compound & symmetry & case & functional & remark & result & expt. \\
\hline
KPtB & #64 & - & r²SCAN & - & magnetic moment per atom 0.00 μ_B/atom & - \\
KTaN2 & R-3m & - & r2SCAN+rVV10 & - & formation energy per atom -1.08 eV/atom & - \\
HBO$_2$ & #4 & - & r2SCAN+rVV10 & - & magnetic moment per atom 0.00 μ_B/atom & - \\
Ge$_2$Sb$_2$Te$_5$ & #166 & - & r2SCAN+D4 & - & calculated smallest direct gap 0.47 eV & Ge2Sb2Te5 (hexagonal, P-3m1): optical gap 0.5 eV \\
Hg$_2$SiTe$_4$ & #82 & - & HSE06 & - & calculated smallest direct gap 1.30 eV; mass density 6.78 g/cm^3; E$_{compound}$ − E$_{competing}$ phases 2 meV per atom & - \\
Cu$_2$WSe$_4$ & #28 & - & r2SCAN+D4 & - & m*$_{DOS}$,e 0.96 m0; smallest splitting between the lowest and next conduction bands near the conduction band minimum 0.50 eV; minimum directional electron effective mass 0.76 m0; m*$_e$ along the heaviest axis 1.51 m0; CB to CB+1 separation ΔE at the CBM k-point 0.72 eV; hole density-of-states effective mass 1.11 m0 & - \\
Lu$_6$MoSb$_2$ & #189 & - & r2SCAN+rVV10 & - & mass density 10.07 g/cm^3; E$_{compound}$ − E$_{competing}$ phases -38 meV per atom; E$_{coh}$ 4.95 eV/atom; Fermi-level density of states 0.26 per eV per atom & - \\
BaPTe$_3$ & #14 & - & r2SCAN+rVV10 & - & static dielectric constant 11.7 & - \\
KI$_3$Cl$_2$ & #11 & - & r2SCAN, of the electrons alone, at long wavelengths & - & birefringence magnitude 0.645; n 2.002 & - \\
Ni$_2$PtSi & #140 & - & linear response in PBEsol & - & λ$_e$-ph 0.08 & - \\
Sn$_2$SICl & #62 & - & r²SCAN & - & formation energy per atom -0.68 eV/atom & - \\
ScAlSi & #63 & - & r²SCAN & - & formation energy per atom -0.61 eV/atom & - \\
scheelite-type AgTcO4 & I41/a & - & HSE06 & - & calculated bandgap energy 2.74 eV & - \\
WTeO$_6$ & #148 & temperature: 300 & Boltzmann equation in r2SCAN & - & average κ$_L$ (r2SCAN, 300 K) 27.7 W/(m K); r2SCAN BTE phonon thermal conductivity κ$_{ph}$ in the direction of poorest heat conduction at 300 K 24.55 W/(m K); κ$_{ph}$ anisotropy ratio (max/min, 300 K, r2SCAN-BTE) 1.39; mean phonon Γ/ω at 300 K (r2SCAN BTE) 1.2 %; off-diagonal share of the lattice thermal conductivity at 300 K from r2SCAN Boltzmann transport 1 % & - \\
NdAgSb$_2$ & #129 & wavelength: 633, thickness: 10 & r2SCAN+rVV10, for the best-conducting or the mean polarisation & above a zero of ε1 at 1.83 eV that is too damped to count & first plasmon energy E$_p$ (best-conducting or mean polarisation) 14.29 eV & - \\
Zn$_6$SiO$_8$ & #111 & - & r²SCAN & - & effective mass of electrons 0.30 m0 & - \\
Sr$_4$CaAu$_2$O$_8$ & #139 & - & r²SCAN & - & effective mass of electrons 0.61 m0 & - \\
BiBr & #12 & - & rev-vdW-DF2 & - & interchain E$_b$ 227 meV/Å & - \\
Cs$_2$ZnSiO$_4$ & #82 & - & r²SCAN & - & mass density 5.15 g/cm^3; E$_{compound}$ − E$_{competing}$ phases 16 meV per atom; E$_{coh}$ 4.64 eV/atom & - \\
KH$_2$Cl$_3$ & #44 & - & r2SCAN+rVV10 & - & mass density 1.84 g/cm^3; E$_{compound}$ − E$_{competing}$ phases 8 meV per atom; E$_{coh}$ 2.79 eV/atom & - \\
Lu(OH)$_2$Cl & #11 & - & r2SCAN+rVV10 & - & magnetic moment per atom 0.00 μ_B/atom & - \\
AuCo₂NaO₄ & P6̄m2 & temperature: 300 & Boltzmann equation in PET-OMat, on a structure that the potential relaxed and DFT didn't & - & relative weight of the Wigner coherence term in κ$_{lat}$ at 300 K (BTE with an ML interatomic potential) 1 %; relative contribution of four-phonon processes to the scattering of heat-carrying modes at 300 K, from the Boltzmann transport equation with a machine-learned potential 12 %; phonon MFP at 50% of cumulative κ$_L$ at 300 K from the Boltzmann transport equation with an MLIP 34.4 nm & - \\
Bi$_2$MgTeO$_6$ & #148 & - & r²SCAN & - & magnetic moment per atom 0.00 μ_B/atom & - \\
Mo$_3$SiP$_2$ & #189 & - & r²SCAN & - & r2SCAN resistivity of a square wire of width 8 nm at 300 K 19.6 μΩ-cm & - \\